Computed values

r²SCAN predicts that CuMgAuO₄ in #74 (remark: elastically unstable) has an elastic constant (C11) of 242 GPa, an elastic constant (C12) of 93.8 GPa, an elastic constant (C13) of 49.0 GPa, an elastic constant (C22) of 266 GPa, an elastic constant (C23) of 61.3 GPa and an elastic constant (C33) of 50.3 GPa.

r2SCAN+rVV10 gives GaV₂Te₄ in #12 an elastic constant (C44) of 30.7 GPa, an elastic constant (C55) of 21.3 GPa, an elastic constant (C66) of 9.5 GPa, an elastic constant (C15) of -8.2 GPa, an elastic constant (C25) of 3.9 GPa and an elastic constant (C35) of -6.2 GPa.